Calculated properties

Compound & Space group & System & Functional & Remark & Result \\
\hline
substrate-free (10$\bar{1}$0) slab of 4 cation planes cut from hexagonal La$_{2}$O$_{3}$ (space group P-3m1) & - & indices based on a 3.9 × 3.9 × 6.1 Å unit cell, 2×1 supercell, coverage of 2 HF per 48 Å² on each side & one-shot HSE06 on r²SCAN+rVV10 orbitals and geometries & not checked against measurements; sensitive to the arrangement of H; the k-mesh can miss a band edge & ionisation energy (mean of both faces) 6.70 eV; electron affinity (mean of both faces) 1.27 eV; computed band gap (counting any surface states) 5.42 eV \\
amorphous Ga2O3 & - & Ga atom (bonded to 4 O; 3.17 Å from the defect) at an O vacancy (charge 0; the missing O was bonded to 3 Ga; nearest metals Ga at 1.6 Å, Ga at 1.7 Å, Ga at 1.8 Å, Ga at 3.2 Å and Ga at 3.4 Å) & r2SCAN meta-GGA & not checked against measurements; a learned potential made the glass; with the core hole its sign may differ & initial-state Ga 1s binding-energy shift (relative to its element's mean in the defect-free film) -0.10 eV; initial-state Ga 1s binding-energy shift (relative to the same atom without the defect) 0.00 eV \\
amorphous InZnO_x (In/Zn = 2/1) & - & Zn atom (neighbours O at 1.94, 1.94, 1.97 and 1.99 Å; nearest metal Zn at 2.94 Å; 3.94 Å from the defect) at an O vacancy (charge +2; the missing O was bonded to 4 In; nearest metals In at 2.4 Å, In at 2.4 Å, In at 2.7 Å, In at 2.9 Å and Zn at 3.6 Å) & LAK on r²SCAN geometries & such values missed their lab check; a learned potential made the glass & quadrupole coupling C_Q of ⁶⁷Zn 22.0 MHz; field-gradient asymmetry η 0.57 \\
Si(110), with one H on each top Si atom, then modified (added HF: 3.2 per nm²) & - & recoil ejection of SiH2F from the surface, kick along the outward normal to the group SiH2F as a whole, which has 1 Si-Si bond to the surface and whose Si lies 0.95 Å below the highest atom, 1.25 nm² cell at 0 K, one trajectory after a recoil of 5.3 eV & r²SCAN molecular dynamics & - & rise of the SiH2F (at 11.8 fs) 0.530 Å; rise of the SiH2F (at 23.8 fs) 1.01 Å; rise of the SiH2F (at 38.8 fs) 1.53 Å; rise of the SiH2F (at 55.3 fs) 2.01 Å; rise of the SiH2F (at 77.8 fs) 2.52 Å; rise of the SiH2F (at 109.3 fs) 3.01 Å \\
alpha-Al$_{2}$O$_{3}$ & #167 & Ge–Si complex (GeAl–SiAl), charge +1, spin 1/2, about C1 symmetry, nucleus: O with 3 Al at 1.85 to 1.97 Å and 1 Ge at 1.94 Å, 1.94 Å from the atom with the most spin & r²SCAN on HSE06 geometries & this charge is never the stable one; the sign means little, as η is near 1 & quadrupole coupling eQVzz/h of ¹⁷O 2.47 MHz \\
a shorted capacitor of polar (Pca21) ZrO2 (001) between N-ended ZrN(111) electrodes & - & 8 cation planes thick, rock-salt ZrN strained to fit the film, single domain, polarization counted from cubic fluorite & r²SCAN+rVV10 & this method missed its lab check; the electrode is strained by up to 6.2%; an electrode reconstructed; an interface reacted; includes any change in the interface's bonding & change in the electron barrier on polarization switching (pointing away from the electrode minus toward it) 0.68 eV; effective screening length 0.068 Å \\
WN & #221 & migration of the Cr interstitial & r2SCAN meta-GGA & - & Bader charge of Cr (at the transition state) 1.25 e; magnetic moment of Cr (at the transition state) 2.13 μB; relaxation volume (at the transition state) 10.8 Å³; shortest Cr-N distance (at the transition state) 2.02 Å \\
hydroxylated cubic bixbyite In$_{2}$O$_{3}$(111) with 3.4 bridging OH groups per nm² & - & reaction O-InCl2* + H2O → O-InCl(OH)* + HCl (co-reactant's ligand exchange; following O-H* + InCl3 → O-InCl2* + HCl; the grafted In is bonded to one O and one OH of the surface), 1.78 nm² surface cell & transition-state theory on rev-vdW-DF2//r²SCAN+rVV10 & r2SCAN+rVV10 missed its lab check on barriers; a higher saddle may lie on the way; the products lie above the transition state; the saddle may be that of another motion & log10 of the rate of crossing the barrier in s⁻¹ (from the gas at 1 Torr, per free site, 200 °C) -2.2; log10 of the rate of crossing the barrier in s⁻¹ (from the gas at 1 Torr, per free site, 300 °C) -1.2; log10 of the rate of crossing the barrier in s⁻¹ (from the gas at 1 Torr, per free site, 400 °C) -0.4; log10 of the rate constant of crossing the barrier in s⁻¹ (from the adsorbed state, 100 °C) -5.3; log10 of the rate constant of crossing the barrier in s⁻¹ (from the adsorbed state, 200 °C) -1.1; log10 of the rate constant of crossing the barrier in s⁻¹ (from the adsorbed state, 300 °C) 1.7 \\
α-cristobalite SiO2(101) with 4.9 single silanols per nm² & - & C atom (in C8H21HfO4; bonded to 3 H and C; C-C 1.51 Å; one of 2 alike) of reacted Hf(OEt)4 (turned into C8H21HfO4 (with H from the slab, on O)), coverage 0.61 per nm² & r²SCAN ΔSCF on r²SCAN+rVV10 geometries & not checked against measurements; other products may be lower & core-level C 1s binding-energy shift (relative to C bonded to 3 H and C in gaseous Hf(OEt)4) 0.04 eV \\
one Fe adatom at the A step of Zn(0001), the step with a square microfacet & - & - & DFT (PBEsol) & the same calculation in r2SCAN+rVV10 missed its lab check on barriers; the adatom is metastable, as it's lower once it enters or rearranges the surface; it may sink or react before it hops & hopping barrier along the step's foot 0.035 eV \\
elementary step Ir(hfac)(CO)$_{2}$* → Ir(CF$_{3}$C(O)CC(CF$_{3}$)O)(CO)$_{2}$* + H* on NH-precovered Ir(211) (7.7 NH/nm²) & - & 1.82 nm² cell, hfac: hexafluoroacetylacetonate & optB88-vdW//rev-vdW-DF2 & the same calculation in rev-vdW-DF2 missed its lab check on clean surfaces' barriers; the barrier may be far too high, as the path may not begin at the reactant's lowest pose; it binds differently on the clean surface & energy of the transition state less that on the clean surface, both relative to the gas 2.39 eV \\
a Ga dangling bond (backed by three N) near the interface of SiO2 on the polar faces of GaN & - & 0.7 Å into the GaN from interface 1, the Ga face, (0001), of GaN against SiO2, total charge 0, reaction: among the atoms of Ga-H + HCl, a step that breaks Ga-H and O-H and forms Ga-Cl and H-H & r2SCAN meta-GGA & one path at one site in one model; a more direct path may be much lower; not checked against measurements & forward barrier 0.41 eV; reverse barrier 0.55 eV \\
a regular Si-Ge bond near the interface of SiO2 on Ge(001) & - & 0.2 Å into the amorphous SiO2 from interface 2, total charge 0, reaction: Si-Ge + HF → Si-F + H-Ge & r²SCAN + transition-state theory with a kT/h prefactor & one path at one site in one model; an end point may not be fully relaxed; not checked against measurements & log10 of the zero-point-corrected reverse rate per second (at 125 °C) -8.4; log10 of the zero-point-corrected reverse rate per second (at 400 °C) 0.5 \\
WC & P-6m2 & Sb on C's site & optB86b-vdW on r²SCAN geometries & not checked against measurements & solution energy (against bulk Sb and diamond) 8.68 eV \\
bare Ge(100), with buckled dimers (p(2×2)) & - & Si atom (bonded to 3 H and N; one of 3 alike) of intact adsorbed trisilylamine, coverage 0.78 per nm² & r²SCAN ΔSCF on r²SCAN+rVV10 geometries & not checked against measurements; at best metastable, as a reacted form is lower & core-level Si 2p3/2 binding-energy shift (relative to Si bonded to 3 H and N in gaseous SiH3(NSi2H6)) -0.71 eV; initial-state part of the Si 2p3/2 shift (relative to Si bonded to 3 H and N in gaseous SiH3(NSi2H6)) 1.14 eV; final-state (screening) part of the Si 2p3/2 shift (relative to Si bonded to 3 H and N in gaseous SiH3(NSi2H6)) -1.85 eV \\
WSi$_{2}$ & #139 & interstitial Si ($\mathrm{Si_{i}}$), in an interstitial hole (non-split), lowest formation energy among the sites found & PBEsol + dilute-defect thermodynamics with r²SCAN vibrations & not checked against measurements; may not be converged with the cell's size & log10 of the equilibrium concentration per lattice site at 400 °C (stoichiometric crystal) -41.3; log10 of the equilibrium concentration per lattice site at 400 °C (0.2 at.% excess Si) -35.2; log10 of the equilibrium concentration per lattice site at 400 °C (0.2 at.% excess W) -51.1 \\
amorphous InGaO_x (In/Ga = 1/5) & - & O atom (bonded to 1 In and 2 Ga; 3.68 Å from the defect) at an O vacancy (charge 0; the missing O was bonded to 3 Ga; nearest metals Ga at 1.5 Å, Ga at 2.0 Å, Ga at 2.1 Å, In at 3.5 Å and Ga at 3.7 Å) & r2SCAN meta-GGA & not checked against measurements; a learned potential made the glass; with the core hole its sign may differ & initial-state O 1s binding-energy shift (relative to its element's mean in the defect-free film) -0.09 eV; initial-state O 1s binding-energy shift (relative to the same atom without the defect) -0.04 eV \\
cubic diamond (C) & - & Al–vacancy pair (AlC–VC), charge 0, spin 1/2, about Cs symmetry, nucleus: C with 3 C at 1.51 to 1.53 Å and 1 Al at 1.98 Å, 4.04 Å from the atom with the most spin & HSE06 hybrid DFT & - & principal ¹³C hyperfine value (smallest in size) 40.1 MHz; principal ¹³C hyperfine value (middle in size) 42.4 MHz; principal ¹³C hyperfine value (largest in size) 93.2 MHz; core-polarization part of the isotropic ¹³C hyperfine coupling -19.1 MHz \\
hydroxylated m-HfO$_{2}$($\bar{1}$11) with 2.3 terminal OH, 2.3 bridging OH and 2.3 H$_{2}$O per nm² & - & Ru atom (bonded to 4 O, and to 2 O of the surface) of intact adsorbed RuO4, surface coverage 0.76 nm⁻² & PBEsol ΔSCF on r²SCAN+rVV10 geometries & its lab check passed, but had no case like this; its calibration, in a metal, may not carry over; a bond of the surface opens; less sure, as electrons probably drifted into a level that the hole pulls down; functionals disagree widely; less sure for a transition metal in a compound & core-level Ru 3d5/2 binding energy (from the vacuum level of the adsorbate-free surface, calibrated to one measured line) 291.34 eV \\
the gas-phase protolysis Pt(acac)2 + (CH3)2NNH2 → Pt(CH3N(CH3)NH)(acac) + Hacac & - & Hacac: acetylacetone (enol), acac: acetylacetonate & r²SCAN-D4//ωB97X-D3(BJ) & the same calculation in ωB97M-V missed its lab check on transition metals' reaction enthalpies & reaction enthalpy at 298 K 56.4 kJ/mol \\
GaAs & - & C–Ga complex (CAs–GaAs), lowest formation energy configuration for each q & HSEsol & the spin is unsure & lowest principal value of the elastic dipole (positive if it expands the crystal) (charge +1, Fermi level at the valence band top) -11.5 eV; middle principal value of the elastic dipole (positive if it expands the crystal) (charge +1, Fermi level at the valence band top) -10.3 eV; highest principal value of the elastic dipole (positive if it expands the crystal) (charge +1, Fermi level at the valence band top) -1.0 eV \\
a shorted capacitor of polar (Pca21) ZrO2 (001) between W(110) electrodes & - & 8 cation planes thick, bcc W strained to fit the film, abrupt single-domain model, polarization counted from cubic fluorite, with 1/2 N added for each outermost cation at its top interface, polarized away from the top interface & PBEsol on r²SCAN+rVV10 geometries & not checked against measurements; includes any change in the interface's reconstruction & energy change from the stoichiometric interface (relative to N2 at 0 K, uncorrected) -2.19 eV per N added \\
amorphous GaZnO_x (Ga/Zn = 5/1) & - & Ga atom (bonded to 5 O; 3.39 Å from the defect) at an O vacancy with two H 2.7 and 4.2 Å away (charge +2; as one H on metal and a hydroxyl; the missing O was bonded to 3 Ga; the metals nearest to the vacant site are Ga at 2.0 Å, Ga at 2.1 Å, Ga at 2.4 Å, Ga at 2.8 Å and Ga at 3.4 Å) & LAK on r²SCAN geometries & such values missed their lab check; a learned potential made the glass & quadrupole coupling C_Q of ⁷¹Ga -13.9 MHz \\
a single Ni adatom at an A step (with a square microfacet) of Mg(0001) & - & - & DFT (PBEsol) & the same calculation in r2SCAN+rVV10 missed its lab check on barriers; the adatom is metastable, as it's lower once it enters or rearranges the surface; it may sink or react before it hops & hopping barrier on the upper terrace 0.134 eV; hopping barrier along the step's foot 0.760 eV; barrier for descending the step by exchange, from its upper edge 0.134 eV; Ehrlich-Schwoebel barrier by exchange (descent saddle less terrace saddle) 0.000 eV \\